LDA run on tetragonal SiTa2 (I4/mcm, no. 140), (101) surface, 7.7 Å film finished: mean density of states in a window of roughly ±0.2 eV centred on E_F = 0.795 states/eV per atom
GGA-PBEsol run on hexagonal IrMn3 (P6_3/mmc, no. 194), (0001) surface, 4.0 Å film (remark: doubtful) finished: mean density of states in a window of roughly ±0.2 eV centred on E_F = 1.118 states/eV per atom
GGA-PBE run on hexagonal N6Nb3TaV2 (P-62m, no. 189), (10-10) surface, 13.0 Å film finished: mean density of states in a window of roughly ±0.2 eV centred on E_F = 0.471 states/eV per atom
PBE+D3(BJ) run on orthorhombic MoReS4 (Pmma, no. 51), freestanding sheet, 2 layers finished: mean density of states in a window of roughly ±0.2 eV centred on E_F = 0.473 states/eV per atom
PW91 run on AuCuSn2, (10-10) film, about 8 Å thick, with Ag for the outermost Sn finished: mean density of states in a window of roughly ±0.2 eV centred on E_F = 0.344 states/eV per atom
GGA-PBEsol run on trigonal AuInPdSn (P3m1, no. 156), (11-20) surface, 4.2 Å film (remark: doubtful) finished: mean density of states in a window of roughly ±0.2 eV centred on E_F = 0.438 states/eV per atom
GGA-PBE run on tetragonal Ge2LaMn2 (I4/mmm, no. 139), (101) surface, 7.5 Å film finished: mean density of states in a window of roughly ±0.2 eV centred on E_F = 0.738 states/eV per atom, spin polarization around the Fermi energy = -10.41 %, highest spin magnetic moment among all atomic sites = 3.212 Bohr magnetons
GGA-PBE run on C16 Zr2Ni (I4/mcm), (101) surface, 8.2 Å film finished: mean density of states in a window of roughly ±0.2 eV centred on E_F = 1.268 states/eV per atom
r²SCAN run on CsCl-type FeV (remark: doubtful) finished: mean density of states in a window of roughly ±0.2 eV centred on E_F = 0.854 states/eV per atom, mean Fermi velocity ⟨v_F⟩ = 3.792 10⁵ m/s, spin polarization around the Fermi energy = 50.98 %, highest spin magnetic moment among all atomic sites = 1.910 Bohr magnetons [measured: ordered moment = 0.91 μB (for Fe, ordered alloy, average Fe moment)]
LDA run on fcc Cu, (001) surface, 8.9 Å film (remark: doubtful) finished: mean density of states in a window of roughly ±0.2 eV centred on E_F = 0.318 states/eV per atom
PBE+D3(BJ) run on PtPdS4 (P2/m) finished: mean density of states in a window of roughly ±0.2 eV centred on E_F = 0.226 states/eV per atom
revPBE run on rocksalt NTi (Fm-3m, no. 225), (110) surface, 10.4 Å film finished: mean density of states in a window of roughly ±0.2 eV centred on E_F = 0.482 states/eV per atom